Calculated properties

1. Ti6In2N (No. 123), (001) surface plane: DFT-r2SCAN γ_surf 1.68 J/m2
2. Ti3MoIr (No. 63), (010) surface plane: DFT-PBEsol γ_surf 1.89 J/m2
3. La5InSe4 (No. 87), (001) surface plane: DFT-PBEsol γ_surf 0.61 J/m2
4. Li3TlNb8O22 (No. 1), (100) surface plane: DFT-r2SCAN γ_surf 0.83 J/m2
5. spinel Er2MgSe4, (100) surface plane: r2SCAN+rVV10 (remark: may be polar) γ_surf 0.87 J/m2
6. La5RuPb2 (Pbam), (110) surface: r2SCAN+rVV10 γ_surf 1.03 J/m2
7. Mg15CrS16 (No. 139), (001) surface plane: DFT-r2SCAN γ_surf 0.48 J/m2
8. NaTbO2 (No. 141), (001) surface plane: DFT-r2SCAN γ_surf 0.87 J/m2
9. C6H5N3 (No. 33), (100) surface plane: DFT-r2SCAN γ_surf 0.04 J/m2
10. YPt2Al (No. 194), (10-13) surface plane: DFT-r2SCAN γ_surf 1.46 J/m2
11. CdAs2 (No. 98), (110) surface plane: r2SCAN+rVV10 γ_surf 0.74 J/m2
12. LiSr2Fe2N3 (No. 15), (101) surface plane: DFT-r2SCAN γ_surf 1.02 J/m2
13. Lu7Fe2Te2 (No. 44), (011) surface plane, non-spin-polarized: DFT-r2SCAN γ_surf 0.75 J/m2
14. Cu4Te3Se (No. 31), (012) surface plane: DFT-r2SCAN γ_surf 0.28 J/m2
15. BaSr3Ti4O12 (P4/mmm), (201) surface: DFT-r2SCAN γ_surf 1.30 J/m2
16. Cd2ZnTe2Se (No. 36), (010) surface plane: r2SCAN+rVV10 γ_surf 0.38 J/m2
17. Na2ZnSnO4 (No. 7), (110) surface plane: r2SCAN+rVV10 (remark: may be polar) γ_surf 0.85 J/m2
18. Ba8Sr7CdTi16O48 (No. 107), (001) surface plane: DFT-r2SCAN γ_surf 1.13 J/m2
19. SrRu3O9 (No. 11), (11-1) surface plane: DFT-r2SCAN γ_surf 0.74 J/m2
20. BiAlTeO6 (No. 149), (10-10) surface plane: DFT-r2SCAN γ_surf 1.06 J/m2
21. Ir8SiAs23 (Pm), (010) surface: DFT-r2SCAN γ_surf 1.12 J/m2
22. ThWSi2 (Pnma), (001) surface: DFT (LDA) γ_surf 1.99 J/m2
23. Ba3Al5 (No. 194), (0001) surface plane: DFT-r2SCAN γ_surf 0.49 J/m2
24. Hg2TeSe (R3m), (02-21) surface: r2SCAN+rVV10 γ_surf 0.31 J/m2